When a neutral missing Se atom in AlAs2Ca3NaSe2 in P2/m, monoclinic (Se-rich) is calculated with r2SCAN+rVV10, the formation energy is 5.2 eV.